TiGeO₄ in #216; r2SCAN (remark: doubtful: the cell and its end members may not have kept one structure); TiO₂–GeO₂ mixing energy (Fd3̄m endmembers as reference) -48.32 meV per atom